First-principles data

When Ti$_3$Co$_3$GeSi$_2$ (P$\bar{6}$2m, no. 189) is calculated with r2SCAN meta-GGA, the average volume per atom is 13.0 A^3/atom.

We ran PET-OMAD-S (machine-learned potential) on InGa$_3$O$_6$ (R3, no. 146) and found that its average volume per atom is 10.4 A^3/atom.

We ran MACE-MPA-0 (machine-learned potential) on B2 TiZn (Pm-3m) and found that its average volume per atom is 15.5 A^3/atom.

When HfZrO$_4$ (I4$_1$/a, no. 88) (+1% equibiaxial strain in (001)) is calculated with DFT (PBE), the average volume per atom is 11.6 A^3/atom.